| Compound | Symmetry | Case | Functional | Volume per atom [Å³/atom] |
|---|---|---|---|---|
| ordered Hf<sub>0.25</sub>Zr<sub>0.25</sub>Ti<sub>0.5</sub>O<sub>2</sub> | Cmm2 | ε_[100] = +1%, uniaxial | r²SCAN | 11.6 |